Calculated properties

Crystal	Space group	System	Method	Remark	Result
low-density amorphous InGaZnO₄ (5.24 g/cm³)	-	H atom (neighbours Zn at 1.76 Å (which has 4 O); nearest O at 2.49 and 2.56 Å) with the most spin in its sphere at interstitial H (charge 0; as H on metal; nearest metals Zn at 1.8 Å, In at 2.7 Å, In at 3.0 Å, Zn at 3.4 Å and Zn at 3.5 Å)	r²SCAN	a learned potential made the glass; this form is never the stable one in HSE06	integrated s spin density within the atom's PAW sphere 0.282 electrons
anatase TiO2 with 1 P for Ti and 1 N for O in 8 formula units	-	lowest arrangement found, stress-free, space group P1	GGA-PBEsol	not checked against measurements	theoretical bandgap 2.02 eV
electron-induced cleavage of a free Fe(C₂H₄)(CO)₃ molecule into neutral Fe(CO)₃, the C₂H₄⁺ fragment ion and 2 outgoing electrons	-	-	ωB97M-V//ωB97X-D3(BJ)	not checked against measurements; a ground state's spin is unsure	thermochemical threshold at 0 K 11.35 eV
dissociation of [VO(C₂H₅NO₂)(OH)₂(H₂O)₂]⁺ into [VO₂(C₂H₄NO₂)(H₂O)], 2 H₂O and H⁺ in aqueous solution	-	ligand, in any protonation state: glycinate	r²SCAN-D4/SMD//B3LYP-D4 with no outer waters and a literature proton hydration energy	the same calculation in ωB97M-V/SMD missed its lab check; the method's mean absolute error on like measurements is 4.0 log units	negative base-10 logarithm of the acid dissociation constant at 25 °C -2.2
the reaction H2O* → OH* + H* on Si-terminated tetragonal MoSi2(112) precovered with 14.5 O per nm²	-	1.24 nm² cell	harmonic transition-state theory on optB88-vdW//rev-vdW-DF2	the same calculation in rev-vdW-DF2 missed its lab check on clean surfaces' barriers; the surface itself rearranges; the layer has a lower arrangement that the search missed; the barrier may be too high, as the path starts above the reactants' lowest state; the layer rearranges into a higher form than its reference, and a lower one may exist; may include a further rebuilding of the surface	log10 k_fwd (s⁻¹) at 200 °C -1.2; log10 k_fwd (s⁻¹) at 300 °C 1.4; log10 k_fwd (s⁻¹) at 400 °C 3.2
second transition state for cleavage of the Si-N bond in the silicon nitride cluster model Si(OH)₃-NHSiF₃ by aqueous HF₂⁻	-	3 further explicit waters, etchant at 1 mol/L, associative path; at this point: 2 H transfers	ωB97M-V/SMD//B3LYP-D4	-	Si–N(leaving group) Wiberg bond index 0.70; IAO-derived charge of the silicon center 1.89 e; intrinsic atomic orbital (IAO) charge of the departing nitrogen -1.23 e
the gas-phase reaction GaH3(OMe2) → GaH3 + Me2O	-	-	PBE0-D3(BJ)	this method missed its lab check	bond dissociation enthalpy at 298 K 60.7 kJ/mol; entropy of reaction at 298 K and 1 bar 129 J/(mol K)
ZnSe (zinc selenide)	F4̄3m, no. 216	coherent (111) twin boundary, rotational twin, in-plane biaxial tension, ε = +2%	LDA on r²SCAN geometries	not checked against measurements	planar fault energy 14.6 mJ/m²
Si-I	-	v_Si–C_Si, charge -1, spin 1/2, about Cs symmetry, nucleus: Si with 4 Si at 2.35 to 2.36 Å, 5.88 Å from the atom with the most spin	PBEsol on HSE06 geometries	-	spin-up minus spin-down electron count in the atom's Voronoi cell 0.016 electrons
w-AlN:Y with Y at 16.7% of cation sites	-	cell and ions relaxed to zero stress, single Al₄₀Y₈N₄₈ SQS cell	r²SCAN	not checked against measurements	lattice parameter a 3.228 Å; c-axis length 5.084 Å
zinc-blende InAs	F4̄3m, no. 216	Be_In defect, q = -1	r²SCAN	the host's gap nearly or wholly closes in this functional	Be–As bond-stretching force constant (4 nearest As neighbours) 2.9 eV/Å²
bare Cu(111)	-	reaction RuO4 → RuO3* + O* at a full inhibitor layer of butylamine (bound by BuNH2 → C4H10N* + ½ H2; 6.1 per nm²), 1.48 nm² cell	rev-vdW-DF2//r²SCAN+rVV10	not checked against measurements; from a constrained structure, not a true saddle; the top may be a constrained point on the way into the layer	transition-state level, with the zero of energy at the separated reactants 1.04 eV; increase in TS energy caused by the inhibitor, relative to the uninhibited surface, each at its best site 2.83 eV
reaction Ni(cyclo[CCHCHCHCH])(NO)* → Ni(NO)* + cyclo[CCHCHCHCH]* on Ni-terminated δ-Ni2Si(100) (axes b < a < c)	-	-	optB88-vdW//rev-vdW-DF2	this method puts whole depositions too far uphill	reaction energy relative to isolated adsorbed species, without coadsorbate interactions 0.09 eV
CH₃(ads) → CH₂(ads) + H(ads) on Si-terminated C54-phase TiSi₂(111)	-	-	r²SCAN+rVV10//rev-vdW-DF2	not checked against measurements	reaction energy relative to isolated adsorbed species, without coadsorbate interactions 0.39 eV
clean TiN(100) surface	-	reaction [C2H3O2]* + Ru(C6H6)(chd) → [C2H3O2]Ru(C6H6)* + chd (Ru(C6H6)(chd) = (benzene)(1,3-cyclohexadiene)ruthenium) at a full inhibitor layer of acetic acid (bound by AcOH → C2H3O2* + ½ H2; 5.6 per nm²), 1.78 nm² supercell, gas pressure 10 Pa	transition-state theory on optB88-vdW//r²SCAN+rVV10	not checked against measurements; a spectator ligand has slipped on or left its metal; with estimated vibrations	EA (Arrhenius) for volatile product desorption at 250 °C 0.57 eV; lg(k_des/s⁻¹) for gaseous product desorption, T = 250 °C 10.3
monoclinic HfO2	P21/c	interstitial Rh, net spin 1 μB at charge 0 and 0 μB at charge -1	HISS + one-dimensional multiphonon theory with HSE06 coupling	one charge is never the lowest (negative U); a lower electronic state was found; one vibration describes it poorly; such values missed their lab check badly, and real capture can be far faster	σn (direct multiphonon, 300 K, q = 0) 2.9e-16 cm²
clean (110) surface of tungsten	-	reaction HfCp(NMe2)3 → Hf(C5H5)(NMe2)2* + NMe2* (HfCp(NMe2)3 = (cyclopentadienyl)tris(dimethylamido)hafnium) at a full inhibitor layer of thiophene (bound by thiophene → C4H4S*; 2.7 per nm²), lateral cell area: 1.48 nm²	r²SCAN+rVV10	not checked against measurements; other bonds change too	transition-state level, with the zero of energy at the separated reactants 0.15 eV; activation energy Ea referenced to the adsorbed state 1.19 eV; increase in TS energy caused by the inhibitor, relative to the uninhibited surface, each at its best site 3.12 eV; adsorbed-product state energy with respect to the isolated reactants -0.95 eV
B4 ZnO	-	Sn_Zn defect, charge +1, spin 1/2, about C3v symmetry, nucleus: Zn with 4 O at 1.94 to 2.05 Å, 3.29 Å from the atom with the most spin, mean of 3 alike	DD-PBE0 on HSE06 geometries	probably depends on the cell's size; the isotropic part lacks core polarization	isotropic hyperfine coupling constant of ⁶⁷Zn 16.1 MHz; Zn-67 anisotropic HFCC A_dip (A∥ = A_iso + 2A_dip) 0.27 MHz
Nb₄N₅ (niobium nitride)	I4/m, no. 87	DFT-r2SCAN optimised crystal structure	r²SCAN	-	ballistic-limit conductance per cross-sectional area, current crossing the (001) plane 0.759 ×10¹⁵ S/m²; ballistic-limit conductance per cross-sectional area, current crossing the (100) plane 0.259 ×10¹⁵ S/m²; ballistic-limit conductance per cross-sectional area, current crossing the (110) plane 0.273 ×10¹⁵ S/m²; ballistic-limit conductance per cross-sectional area, current crossing the (101) plane 0.691 ×10¹⁵ S/m²; ballistic-limit conductance per cross-sectional area, current crossing the (111) plane 0.642 ×10¹⁵ S/m²
bare Ru(0001)	-	tricarbonyl(trimethylenemethane)ruthenium adsorbed on a full inhibitor layer of 1,2,4-triazole (bound by triazole → C2H3N3*; 3.8 per nm²), less one molecule per cell,, 1.57 nm² cell	r²SCAN+rVV10	it binds more strongly between the inhibitors	nearest-neighbor distance from the molecule's H to surface Ru 2.65 Å; vertical position of the precursor's Ru atom relative to the topmost non-hydrogen atom of the unperturbed layer, positive above 2.7 Å; net charge of the adsorbed molecule by Bader charge analysis -0.06 e
amorphous In-Ga oxide (In:Ga = 1:2)	-	Ga atom (bonded to 4 O; 3.70 Å from the defect) at an O vacancy holding two H (charge +2; as one H on metal and a hydroxyl; the missing O was bonded to 1 In and 2 Ga; nearest metals Ga at 1.8 Å, In at 2.1 Å, Ga at 2.2 Å, In at 3.3 Å and Ga at 3.6 Å)	LAK on r²SCAN geometries	such values missed their lab check; a learned potential made the glass; the structure isn't a minimum in HSE06	gallium-71 quadrupolar coupling C_Q -12.5 MHz
gaseous GaH2(PH3)	-	name: dihydrido(phosphine)gallium	ωB97X-D3(BJ)	-	E_ZPE 1.074 eV; lowest harmonic vibrational frequency 159 cm⁻¹; highest harmonic frequency 2526 cm⁻¹
zinc blende GaN with Li on 4.17% of the cation sites and Zr on 8.33% of the cation sites	-	stress-free, one quasi-random Ga42Zr4Li2N48 cell	HSE06 on r²SCAN+rVV10 geometries	this method missed its lab check	theoretical bandgap (counting any defect levels) 2.48 eV
orthorhombic antipolar ZrO₂ (space group No. 61, Pbca) containing titanium on 6.25% of its cation sites	-	in-plane lattice fixed to the polar phase's (001) plane at -2% biaxial strain, most stable orientation of this phase, one Zr₃₀Ti₂O₆₄ special quasirandom structure	r²SCAN+rVV10	not checked against measurements	ΔE vs. polar Pca21 film -34.9 meV per formula unit